{"compound": "VSn", "space_group": "I4/mmm", "method": "r²SCAN+SOC", "density of states within about 0.4 eV of the Fermi energy [states/eV per atom]": 0.692}